We ran PBEsol on BaMgO2 (P4/nmm) and found that its electron effective mass m* is 0.49 mₑ. When SrSiF (R-3m) is calculated with r2SCAN, the electron effective mass m* is 0.29 mₑ. When SrGe2Cl6 (C2/m) is calculated with SCAN+rVV10, the electron effective mass m* is 0.61 mₑ. We ran AM05+U on Mg2Hg2ZnS5 (Cm) and found that its electron effective mass m* is 0.18 mₑ.